Crystal, Space group, Case, Functional, Result, experiment
Ta2Se5, "Cmmm, orthorhombic", -, PBEsol, D(E) averaged from about 0.2 eV below to about 0.2 eV above EF 0.580 states/eV per atom, -
Fe2Mn3V4O18, P-1, -, PBE+U, E_form -2.03 eV per atom, -
Si2N2O, "Cmc21, orthorhombic", uniaxial strain ∥ [001]: +1%, PBE, frequency of the lowest Γ-point optical mode (negative values denote imaginary frequencies) 168.1 1/cm; one-third of the trace of the high-frequency dielectric tensor 3.360; long-wavelength refractive index n∞ averaged over polarisation directions 1.833, "unstrained Si2N2O (sinoite, Cmc21): refractive index = 1.855 (at 589 nm, middle principal value)"
Cd2ZnTe3, "P3m1, trigonal", (0001)-plane biaxial strain: -3.6%, GLLB-SC, calculated minimum vertical band gap 1.091 eV, -